First-principles data

Compound & Space group & Case & Theory & Remark & Diffusion activation energy at constant vacancy concentration [eV] \\
\hline
AlCTa$_2$ & P6$_3$/mmc & vacancy-mediated sodium diffusion, occupying the Al lattice site, associated with a missing Al atom & RPBE on r²SCAN geometries & the same calculation in r2SCAN missed its lab check & 0.91 \\